Calculated properties

r2SCAN run on Nb2VSe4 (space group C2/m), (100) surface plane, half a plane of V termination above Se finished: tensile surface stress τ averaged over in-plane directions = 0.0 N/m
r2SCAN run on SrIr2 (space group Fd-3m), (100) surface, ending in half a plane of Ir over Sr finished: tensile surface stress τ averaged over in-plane directions = 1.7 N/m
r2SCAN run on MgMn2Se3 (space group Immm), (101) surface plane, MnSe termination above MgSe finished: tensile surface stress τ averaged over in-plane directions = 0.7 N/m
r2SCAN run on BaCu8P4 (space group I4/m), (310) surface, ending in Cu over Cu and Cu finished: tensile surface stress τ averaged over in-plane directions = 0.6 N/m
r2SCAN run on YAuAl (space group Pnma), (100) surface plane, Y termination above Al finished: tensile surface stress τ averaged over in-plane directions = 0.5 N/m
r2SCAN run on orthorhombic yttrium nickelate perovskite, (121) surface plane, O termination above 4 O and Y finished: tensile surface stress τ averaged over in-plane directions = 1.0 N/m
r2SCAN run on CaTiN2 (space group Pmmn), (001) surface plane, Ca termination above N finished: tensile surface stress τ averaged over in-plane directions = 2.3 N/m
r2SCAN+U run on MnNbO4 (space group C2/m), (100) surface plane, O termination above Nb finished: tensile surface stress τ averaged over in-plane directions = 1.5 N/m
r2SCAN run on pyrite-type ruthenium(IV) sulfide, (111) surface plane, 3 S termination above S finished: tensile surface stress τ averaged over in-plane directions = 2.9 N/m
r2SCAN run on TiPt8 (space group I4/mmm), (110) surface, ending in 3 Pt over TiPt2 finished: tensile surface stress τ averaged over in-plane directions = 2.2 N/m
r2SCAN+rVV10 run on KMo3Te3 (space group P6_3/m), (21-30) surface plane, Te termination above half a plane of Mo2Te4, K, 2 Mo, Te and 2 Mo finished: tensile surface stress τ averaged over in-plane directions = 0.2 N/m
r2SCAN run on Hf3Si (space group Pm-3m), (111) surface plane, Hf3Si termination above Hf3Si finished: tensile surface stress τ averaged over in-plane directions = 1.8 N/m